Computed values

[DFT-PBEsol] hydroxylated (101) face of α-cristobalite SiO2 with 4.9 OH nm⁻² present as single silanols, band of the Si-Cl stretch of Cl bonded to Si (one mode per cell) at the reacting site after the step O-H* + SiMe3Cl → O-SiMe2Cl* + CH4, A_cell = 1.6 nm² (remark: such values missed their lab check in r2SCAN+rVV10; the product may have lower forms; less sure, as it couples to atoms that were held): harmonic frequency = 441 1/cm